Compound & Symmetry & System & Method & Remark & Result \\
\hline
HfS₃ & P2₁/m, #11 & antimony replacing sulfur (site 3 of 3), substitution level 1/24 & PET-OMat-S+D3(BJ) (machine-learned potential) & - & substitution energy 3.77 eV \\
ordered Ba₀.₇₅Sr₀.₂₅ & P6̄m2, #187 & - & HSE06 & - & calculated band gap 0.00 eV \\
ScMnFe₂C & P4/mmm, #123 & silicon replacing carbon, substitution level 1/8 & r2SCAN & - & density of states within about 0.4 eV of the Fermi level 0.692 states/eV per atom; spin polarisation near the Fermi level -39.04 %; net spin moment of the cell 37.55 μB; largest spin moment on one atom 3.392 μB \\
Sc₆C₂Bi₃(101) surface & I4/mmm, #139 & 13.0 Å slab & r2SCAN+SOC & doubtful: it includes the strain energy of another functional's geometry & surface energy 0.98 J/m² \\